## monoclinic Ni3Pt5Si8 [Pm]
optB88-vdW results
electronic DOS in a window of about ±0.4 eV centered on the Fermi energy: 0.272 states/eV per atom

## monoclinic AgMo7 [C2/m]
BEEF-vdW results
electronic DOS in a window of about ±0.4 eV centered on the Fermi energy: 0.746 states/eV per atom